Simulation summary

La2NiGa10 (space group I4/mmm) | r2SCAN meta-GGA | plasma energy: 3.4 eV | root mean square Fermi speed: 0.63 ×10⁶ m/s | coupling weighted logarithmic mean phonon energy: 12 meV | coupling weighted root mean square phonon energy: 16 meV | lambda times mean square phonon energy: 68 meV² | phonon energy below which half of lambda lies: 12 meV
Zn4MnS5 (space group P3m1) | r2SCAN meta-GGA | nearest neighbours (Zn–S): 2.34 Å | nearest neighbours (Mn–S): 2.38 Å
Ba2Al2O5 (space group Imma), holes | r2SCAN + spin-orbit coupling | Seebeck coefficient at 300 K (doping 1e+18 per cm³): 660 μV/K | Seebeck coefficient at 300 K (doping 1e+19 per cm³): 462 μV/K | Seebeck coefficient at 300 K (doping 1e+20 per cm³): 268 μV/K | Seebeck coefficient at 300 K (doping 1e+21 per cm³): 126 μV/K
Cd2OSe (space group I-42d), electrons | HSE06 + spin-orbit coupling | Seebeck coefficient at 600 K (doping 1e+18 per cm³): -305 μV/K | Seebeck coefficient at 600 K (doping 1e+19 per cm³): -134 μV/K